Calculated properties

Formula, Space group, Case, Method, Remark, Calculated band-gap energy [eV]
Ag₃VTe₄, P-43m, "under biaxial strain of +2% in the (110) plane, other dimensions fixed", HSE06, -, 1.3
Cs₂TlGaCl₆, Fm-3m, -, HSE06, -, 3.4
Ca₂Rh₃Pd, R-3m, -, MGGAC, -, 0.0
ordered HfRhAs₀.₅P₀.₅, P-4m2, -, MS2, -, 0.7
LaSc₂F₃At₆, Cm, -, DD-RSH-CAM, -, 2.8
ordered In₀.₈Ga₀.₂P₀.₂As₀.₈, R3m, under biaxial strain of +1.5% in the (0001) plane, PBEsol, doubtful: the gap is so narrow that the bands may be crossed or inverted, 0.0
K₂ZnO₂, Ibam, -, LAK, -, 2.7
MgSO₄, Pmn2₁, -, HSE06, -, 7.8
Rb₂ScInBr₆, R-3, -, DD-RSH-CAM+SOC, -, 4.6
RbBrCl₂, P6₃/mmc, -, HSE06, -, 3.8
ordered In₀.₅Ga₀.₅Sb₀.₂₅As₀.₇₅, P3m1, -, HISS+SOC, doubtful, 0.3
ordered AlP₀.₂Sb₀.₈, I-4, under biaxial strain of -1.2% in the (001) plane, HSE06, -, 1.7